Compound; Symmetry; System; Functional; Remark; Result
TiRu; Pm-3m, #221; solute W atoms, chemical-potential range limited by precipitation of the pure elements or by vacancies forming spontaneously, without other compounds as competing phases; RPBE on r²SCAN geometries; the same calculation in r2SCAN missed its lab check; "equilibrium activation energy of diffusion by Ti vacancies, from its most stable site (Ru-rich) 5.15 eV; equilibrium activation energy of diffusion by Ti vacancies, from its most stable site (Ti-rich) 8.46 eV"
dititanium nitride; P42/mnm, #136; solute Sn atoms, chemical-potential range limited by precipitation of the pure elements or by vacancies forming spontaneously, without other compounds as competing phases; RPBE on r²SCAN geometries; "the same calculation in r2SCAN missed its lab check; this route is in doubt"; "equilibrium activation energy of diffusion by Ti vacancies, from its most stable site (Ti-rich) 4.38 eV; equilibrium activation energy of diffusion by Ti vacancies, from its most stable site (N-rich) 2.60 eV"